optPBE-vdW predicts that Co12NiPd3 (space group No. 187) (remark: doubtful: it includes the strain energy of another functional's geometry) has a mixing enthalpy with respect to P-6m2 Co3Ni and P-6m2 Co3Pd of 1.136 meV atom⁻¹.
DFT (PBEsol) gives InAl2P3 (space group No. 156) a computed largest energy gap near the Fermi level of 1.143 eV and a computed energy of the lowest unoccupied state relative to the highest occupied state of 1.143 eV.
DFT (r2SCAN) predicts that Li6Ni2Ag (space group C2/m) has a density of states within about 0.4 eV of the Fermi energy of 0.395 states/eV per atom.
PBEsol+D3(BJ) gives a two-dimensional (2D) nanosheet of TeSe2 (space group No. 166) (5 layers) an electron affinity χ of 5.4 eV.